With MS-PBEl, we obtain for the (100) tetragonal PtRhW surface [I4mm] (film 4.1 angstroms in thickness) an electronic density of states near the Fermi level (within about 0.2 eV) of 0.958 states/eV per atom.

Calculations on the (0001) trigonal CuAg8 surface [P-31m] (film 20.8 angstroms in thickness) with PBEsol yield an electronic density of states near the Fermi level (within about 0.2 eV) of 0.285 states/eV per atom.

Calculations on rhombohedral ordered LaTe0.75S0.25 [R-3m] with r²SCAN yield an electronic density of states near the Fermi level (within about 0.2 eV) of 0.598 states/eV per atom.

With MS-B86bl, we obtain for the (11-20) surface of CoPd3 [R-3m] (8.1 Å film) an electronic density of states near the Fermi level (within about 0.2 eV) of 1.034 states/eV per atom, a spin polarization near the Fermi level of -45.89 % and a highest spin magnetic moment among all atomic sites of 2.180 μ_B.

Calculations on a film, in (100) orientation, of Co2YBGe (approximately 7 Å thick, indexed in the ordered unit cell, with Pt on the outermost Co sites) with r²SCAN yield an electronic density of states near the Fermi level (within about 0.2 eV) of 0.473 states/eV per atom.

Calculations on the (001) surface of TaVB3 [Cmcm] (6.1 Å film) with r²SCAN yield an electronic density of states near the Fermi level (within about 0.2 eV) of 0.340 states/eV per atom.

Calculations on the (0001) surface of ScAl2Si2 [P-3m1] (6.2 Å film) with r²SCAN yield an electronic density of states near the Fermi level (within about 0.2 eV) of 0.476 states/eV per atom.

With HSEsol, we obtain for the (100) tetragonal Ag8Sc surface [I4/mmm] (film 8.6 angstroms in thickness) (remark: doubtful) an electronic density of states near the Fermi level (within about 0.2 eV) of 0.401 states/eV per atom.

With r²SCAN, we obtain for cubic TiNaCs2Br6 [Fm-3m] (remark: doubtful: the run may have ended in a false, metastable or unconverged electronic or spin state) an electronic density of states near the Fermi level (within about 0.2 eV) of 0.758 states/eV per atom and a spin polarization near the Fermi level of 100 %.

Calculations on tetragonal CrSi [P4/nmm] with SCAN+rVV10 yield an electronic density of states near the Fermi level (within about 0.2 eV) of 0.340 states/eV per atom and a Fermi velocity averaged over the Fermi surface of 3.480 10⁵ m/s.

Calculations on the (10-11) rhombohedral ordered Ga0.4Al0.6 surface [R-3m] (film 5.0 angstroms in thickness) with r²SCAN (remark: doubtful) yield an electronic density of states near the Fermi level (within about 0.2 eV) of 0.337 states/eV per atom.

With PBEsol, we obtain for the (100) tetragonal CoMn3 surface [I4/mmm] (film 5.2 angstroms in thickness) (remark: doubtful) an electronic density of states near the Fermi level (within about 0.2 eV) of 1.260 states/eV per atom, a spin polarization near the Fermi level of 2.07 % and a highest spin magnetic moment among all atomic sites of 3.235 μ_B.